Task: estimate the MACE-MPA-0 (machine-learned potential) result for ZrCoNi6 in P4/mmm.
Answer: V/N 12.2 Å^3/atom

Q: What does DFT-r2SCAN give for CaLaAu2Pb2 in P-3m1?
A: The V/N is 26.2 Å^3/atom.

Q: What does r2SCAN+rVV10 give for Sr₂TeCl₂ in No. 164?
A: The V/N is 31.7 Å^3/atom.

Q: What does SCAN+rVV10 give for CdPtSn in No. 216?
A: The V/N is 21.1 Å^3/atom.

Q: What does HSEsol give for NiCu₂Al₄ in No. 65?
A: The V/N is 13.5 Å^3/atom.

Task: estimate the MACE-MPA-0 (machine-learned potential) result for Ta₄VPd in No. 38 (+3% uniaxial strain parallel to [100]).
Answer: V/N 17.0 Å^3/atom

Task: estimate the MACE-MPA-0 (machine-learned potential) result for InB7P6As2 in P3m1.
Answer: V/N 13.9 Å^3/atom

Q: What does DFT-PBEsol give for YbRh₃B₂ in No. 191?
A: The V/N is 12.5 Å^3/atom.

Task: estimate the PET-OMat-S (machine-learned potential) result for RuWO₅ in No. 38 ((100) biaxial strain, ε = +0.75%).
Answer: V/N 13.6 Å^3/atom

Q: What does DFT-PBEsol give for Hg₂ZnO₃ in No. 36?
A: The V/N is 15.4 Å^3/atom.

Q: What does DFT-r2SCAN give for InBiS2 in R-3m (+0.8% biaxial strain in the (0001) plane)?
A: The V/N is 26.1 Å^3/atom.

Q: What does DFT-PBEsol give for Co₃Al₂ in No. 123 ((001) biaxial strain, ε = +1.5%)?
A: The V/N is 11.2 Å^3/atom.